Simulation summary

When Cs3TaS4 (No. 62) is calculated with r2SCAN+rVV10, the incompressibility is 19 GPa.
We ran r2SCAN+U on NaCo2(SeO4)2(OH)·H2O (No. 8) and found that its O 2p PDOS per atom integrated over occupied states is 5.0 and its occupied O 2p band centre relative to the VBM is -3.57 eV.
When RbCuZnSe2 (No. 67) is calculated with r2SCAN+SOC, the valence-band spin splitting is 0.00 meV, the valence-band spin-splitting constant is 0.00 eV Å, the spin splitting Δ_CB is 0.00 meV and the conduction-band spin-splitting coefficient α is 0.00 eV Å.
We ran r2SCAN+rVV10 on RbAcTiSe4 (No. 11) and found that its Ti–Se nearest-neighbor distance is 2.36 angstrom, its Ac–Se nearest-neighbor distance is 3.13 angstrom and its Rb–Se nearest-neighbor distance is 3.47 angstrom.
When NaTl2GdF6 (No. 87) is calculated with r2SCAN, the average net Bader charge per Na atom is 0.90 e, the average net Bader charge per Tl atom is 0.87 e, the average net Bader charge per Gd atom is 2.29 e and the average net Bader charge per F atom is -0.82 e.
We ran r2SCAN+rVV10 on La4SnSeS2 (No. 10) and found that its Im ε_inter at ħω = 0.5 eV is 33, its Im ε_inter at ħω = 0.75 eV is 17, its Im ε_inter at ħω = 1 eV is 8.3, its Im ε_inter at ħω = 1.25 eV is 7.5, its Im ε_inter at ħω = 1.5 eV is 8.8 and its Im ε_inter at ħω = 2 eV is 8.1.
When LaNiAs2 (No. 63) is calculated with r2SCAN, the average interband contribution to Im(ε) in the 800–2500 nm range is 24.
We ran r2SCAN on LaF3 (lanthanum(III) fluoride) (No. 59) and found that its calculated bandgap is 6.3 eV. Experimentally, LaF3 (P-3c1) has a band gap of 10.0 eV (approximate).
We ran r2SCAN on Ba3Mg2Al7 (No. 166) and found that its Ba 5d contribution to N(E_F) in states per eV per Ba atom is 0.51 and its Al 3p contribution to N(E_F) in states per eV per Al atom is 0.39.
When BaAl2Sn2 (No. 62) is calculated with r2SCAN, the ρλ along the worst axis is 159 ×10⁻¹⁶ Ω m².
When the 119Sn Mössbauer spectrum of GaSn4Se6 (No. 9) is calculated with r2SCAN+rVV10, the mean isomer shift δ with respect to CaSnO3 or SnO2 is 3.30 mm/s.
When CaCu2P4 (No. 70) is calculated with r2SCAN, the Im ε_inter at ħω = 0.5 eV is 8.2, the Im ε_inter at ħω = 0.75 eV is 6.4, the Im ε_inter at ħω = 1 eV is 5.4, the Im ε_inter at ħω = 1.25 eV is 5.4, the Im ε_inter at ħω = 1.5 eV is 5.6 and the Im ε_inter at ħω = 2 eV is 7.2.